DFT results

According to r2SCAN meta-GGA, Mg at the Σ5 (210)[001] symmetric tilt grain boundary in fcc Al (most stable site, one solute atom per 0.89 nm²) has a nearest Al neighbor distance of the Mg solute of 3.00 Å and a Voronoi polyhedral volume of the Mg solute atom of 20.0 Å^3.